## Ca2Au5Al2 (space group P4/mmm), -1% biaxial strain in the (100) plane
DFT-PBEsol results
energy relative to the unstrained cell: 1.586 meV/atom
mean in-plane stress, positive in tension: -1.305 GPa

## La2AsPO8 (space group I-4), +1% uniaxial deformation along [100]
DFT-r2SCAN results
energy relative to the unstrained cell: 0.449 meV/atom
uniaxial stress, positive in tension: 1.016 GPa

## HoSCl (space group Pmmn), -0.75% uniaxial strain along [001]
SevenNet-0+D3(BJ) (machine-learned potential) results
energy relative to the unstrained cell: 0.114 meV/atom
uniaxial stress, positive in tension: -0.200 GPa

## Hf2ZrTiO8 (space group C2/m), +1.5% biaxial strain in the (001) plane, other dimensions held
MACE-MPA-0 (machine-learned potential) results
energy relative to the unstrained cell: 8.056 meV/atom
mean in-plane stress, positive in tension: 6.787 GPa